{"formula": "calcite-type aluminum orthoborate", "sg": "R-3c", "xc": "HSE06", "calculated band gap [eV]": 7.95}
{"formula": "SrLaMnTaO6", "sg": "Pc", "xc": "HSE06", "calculated band gap [eV]": 4.16}
{"formula": "GeTeS", "sg": "I4/mmm", "xc": "r2SCAN+rVV10", "calculated band gap [eV]": 0.00}
{"formula": "Cs8AuIn8Ga3", "sg": "R-3c", "xc": "DD-r2SCANH with spin-orbit coupling", "calculated band gap [eV]": 1.06}